When Li4FeSbO6 (space group C2) is calculated with r²SCAN+U, the conduction-band effective mass is 28.00 m₀. We ran r2SCAN on tuite (Ca3(PO4)2) and found that its conduction-band effective mass is 1.70 m₀.